{"compound": "Bi2O2S", "space_group": "P-3m1", "system": "+2% biaxial strain in the (0001) plane", "method": "DFT-HSE06", "remark": "without LO-TO splitting", "highest zone-center phonon frequency [cm-1]": 400}
{"compound": "VPdNi2Ge2", "space_group": "#99", "method": "DFT-PBEsol", "remark": "without LO-TO splitting", "highest zone-center phonon frequency [cm-1]": 298}
{"compound": "Zr3S2Se4", "space_group": "#164", "method": "HISS", "computed smallest direct gap [eV]": 1.857}
{"compound": "HfPtPd2", "space_group": "#139", "method": "MACE-MPA-0 (machine-learned potential)", "bulk modulus [GPa]": 182}